Calculated properties

formula	symmetry	case	theory	remark	result
Ru₂Al₃	I4/mmm	aluminum self-interstitial (Alᵢ)	PBEsol + transition-state theory with r2SCAN vibrations	the same calculation in r2SCAN missed its lab check on diffusion in compounds; a lower path may exist; uses lower magnetic states in which it wasn't relaxed	log10 of the defect diffusion coefficient along the c axis in cm²/s at 300 °C -17.8
HfSi	Pnma	interstitial Hf	PBEsol + transition-state theory with r2SCAN vibrations	the same calculation in r2SCAN missed its lab check on diffusion in compounds; its lowest form is Hf on Si's site plus Si interstitial; a lower path may exist	base-10 logarithm of the b-axis defect diffusivity in cm²/s at 300 °C -16.7
CuAl	C2/m	aluminum self-interstitial (Alᵢ), cell with β = 125°	RPBE + transition-state theory with r2SCAN vibrations	the same calculation in r2SCAN missed its lab check on diffusion in compounds; its lowest form is Al on Cu's site plus Cu interstitial; the path runs obliquely to this direction	log₁₀ of the defect's own diffusivity parallel to a (cm²/s, not multiplied by defect concentration) at 300 °C -10.2
Al adatom on the Al/Li-terminated (110) surface of Cu3Au-type Al₃Li	-	top atoms shifted to the lowest form found in the cut's own cell	RPBE + transition-state theory with r2SCAN vibrations	the same calculation in r2SCAN missed its lab check on pure metals' adatoms; its lowest form is Al on Li's site plus Li adatom; this form of the face wouldn't be stable in equilibrium	log10 of the defect diffusion coefficient in cm²/s at 300 °C perpendicular to [001] -5.7; log10 [δ_sD_s (cm³/s)] across [001], 100 °C, stoichiometric compound -20.3; log10 [δ_sD_s (cm³/s)] across [001], 300 °C, stoichiometric compound -16.3; log10 [δ_sD_s (cm³/s)] across [001], 400 °C, stoichiometric compound -15.2
Si adatom on the Pt-terminated (101) surface of I4/mmm Pt₂Si	-	ideal cut, lowest-energy termination	RPBE + transition-state theory with r2SCAN vibrations	the same calculation in r2SCAN missed its lab check on pure metals' adatoms; this ideal face wouldn't be stable in equilibrium	log10 D_defect (cm²/s) at 300 °C, ∥ [010] -5.8; log₁₀ δD (surface mass transport, cm³/s, 100 °C, along [010], stoichiometric) -27.9; log₁₀ δD (surface mass transport, cm³/s, 300 °C, along [010], stoichiometric) -21.7; log₁₀ δD (surface mass transport, cm³/s, 400 °C, along [010], stoichiometric) -20.0
Al₃Lu	Pm3̄m	lutetium self-interstitial (Luᵢ)	RPBE + transition-state theory with r2SCAN vibrations	the same calculation in r2SCAN missed its lab check on diffusion in compounds; its lowest form is Lu on Al's site plus Al interstitial; a lower path may exist	lg D of the migrating defect, D in cm² s⁻¹, 300 °C -7.9
the Ti vacancy on Si/Ti-terminated FeB-type TiSi(010)	-	ideal cut	RPBE + transition-state theory with r2SCAN vibrations	the same calculation in r2SCAN missed its lab check on pure metals' adatoms; uses lower magnetic states in which it wasn't relaxed; this ideal face wouldn't be stable in equilibrium	log10 of the defect diffusion coefficient in cm²/s at 300 °C perpendicular to [001] -14.9; log10 [δ_sD_s (cm³/s)] across [001], 100 °C, stoichiometric compound -35.8; log10 [δ_sD_s (cm³/s)] across [001], 300 °C, stoichiometric compound -26.3; log10 [δ_sD_s (cm³/s)] across [001], 400 °C, stoichiometric compound -23.6
vanadium disilicide	P6₂22	Si–vacancy pair on the V sublattice	PBEsol + transition-state theory with r2SCAN vibrations	the same calculation in r2SCAN missed its lab check on diffusion in compounds; a lower path may exist	log10 of the defect diffusivity in the basal plane in cm²/s at 300 °C -41.3
the La adatom on Si-terminated ThSi2-type LaSi2(112)	-	ideal cut, lowest-energy termination	PBEsol + transition-state theory with r2SCAN vibrations	the same calculation in r2SCAN missed its lab check on pure metals' adatoms; a lower path may exist; this ideal face wouldn't be stable in equilibrium	log10 D_defect (cm²/s) at 300 °C, ∥ [1̄10] -28.0; log₁₀ δD (surface mass transport, cm³/s, 100 °C, along [1̄10], stoichiometric) -91.1; log₁₀ δD (surface mass transport, cm³/s, 300 °C, along [1̄10], stoichiometric) -62.0; log₁₀ δD (surface mass transport, cm³/s, 400 °C, along [1̄10], stoichiometric) -53.9
silicon adatom on the C40 TaSi₂(112̄0) face terminated by both silicon and tantalum	-	ideal cut, lowest-energy termination	RPBE + transition-state theory with r2SCAN vibrations	the same calculation in r2SCAN missed its lab check on pure metals' adatoms; this ideal face wouldn't be stable in equilibrium	log10 D_defect (cm²/s) at 300 °C, ∥ [001] -12.0
surface Si vacancy on Si-terminated NiSi(011) (MnP structure)	-	ideal cut, lowest-energy termination	RPBE + transition-state theory with r2SCAN vibrations	the same calculation in r2SCAN missed its lab check on pure metals' adatoms; a lower path may exist	log10 of the defect diffusion coefficient in cm²/s at 300 °C perpendicular to [100] -12.0; log10 [δ_sD_s (cm³/s)] across [100], 100 °C, stoichiometric compound -33.7; log10 [δ_sD_s (cm³/s)] across [100], 300 °C, stoichiometric compound -25.4; log10 [δ_sD_s (cm³/s)] across [100], 400 °C, stoichiometric compound -23.0
the Rh adatom on Rh/Si-terminated MnP-type RhSi(101)	-	top atoms shifted to the lowest form found in the cut's own cell	r2SCAN + transition-state theory with r2SCAN vibrations	this method missed its lab check on pure metals' adatoms; uses lower magnetic states in which it wasn't relaxed	log10 D_defect (cm²/s) at 300 °C, ∥ [010] -13.7; log₁₀ δD (surface mass transport, cm³/s, 100 °C, along [010], stoichiometric) -43.4; log₁₀ δD (surface mass transport, cm³/s, 300 °C, along [010], stoichiometric) -31.7; log₁₀ δD (surface mass transport, cm³/s, 400 °C, along [010], stoichiometric) -28.5